1. zinc-blende BP [F-43m], interstitial O: DFT-HSE06 closest oxygen–boron distance, charge state 0 1.38 Å
2. h-boron nitride [P63/mmc, hexagonal], O_i: DD-RSH-CAM closest oxygen–boron distance, charge state 0 1.43 Å, closest oxygen–boron distance, charge state -1 1.52 Å, closest oxygen–boron distance, charge state -2 1.55 Å